First-principles data

[PBEsol] Sc2PBi (space group P63/mmc): formation energy from the elements = -1.15 eV/atom
[HSE06] IrNi5 (010) (space group Cm), slab thickness = 6.4 Å: calculated band gap = 0.00 eV
[PBEsol] Cs4TeHI (space group I4mm), neutral Cs vacancy (next to 2 H), 35-atom cell (remark: doubtful): total spin moment per cell = 0.405 Bohr magnetons, largest local spin magnetic moment μ_spin = 0.080 Bohr magnetons
[vdW-DF3-opt2] Mg3WN3 (space group Cmcm), (001) surface, 8.9 Å film: calculated band gap = 0.00 eV
[r2SCAN] IrAlO4 (space group Cmmm): lattice constant a = 6.223 angstrom, unit-cell parameter b = 6.293 angstrom, c-axis lattice parameter = 3.011 angstrom, D_calc = 7.976 g/cm3, average nearest-neighbour interatomic distance = 1.910 angstrom, shortest nearest-neighbor distance = 1.901 angstrom
[r2SCAN] CoCu (space group P3m1): near-Fermi-level density of states (DOS, window half-width ≈ 0.4 eV) = 0.583 states/eV per atom, spin polarization near the Fermi level = -51.95 %, largest local spin magnetic moment μ_spin = 1.843 Bohr magnetons
[r2SCAN] In6GaAs6Sb (space group P1), neutral native In interstitial, supercell size: 28 atoms: maximum displacement of a host atom from its unrelaxed position = 2.482 angstrom
[r2SCAN] Zr3Co2PtAl3 (10-10) (space group P-62m), slab thickness = 6.0 Å: near-Fermi-level density of states (DOS, window half-width ≈ 0.2 eV) = 0.981 states/eV per atom
[HSE06] YCo2SiP (space group I4mm): near-Fermi-level density of states (DOS, window half-width ≈ 0.4 eV) = 0.299 states/eV per atom, spin polarization near the Fermi level = 2.57 %, largest local spin magnetic moment μ_spin = 0.972 Bohr magnetons
[PET-OMat-S (machine-learned potential)] Pd6Ag5Sn (space group P2/m), neutral Pd on the Ag site (next to 4 Ag and 8 Pd), 24-atom host supercell, chemical potentials taken from the elemental phases: energy of formation = 0.21 eV
[PBEsol] Ta3TiC4 (space group I4/mmm), Hf atom occupying a Ti lattice site, on 1 of 4 sublattice sites: near-Fermi-level density of states (DOS, window half-width ≈ 0.4 eV) = 0.306 states/eV per atom
[WC] LaAgSb2 (100) (space group P4/nmm), slab thickness = 8.8 Å (remark: doubtful): near-Fermi-level density of states (DOS, window half-width ≈ 0.2 eV) = 0.291 states/eV per atom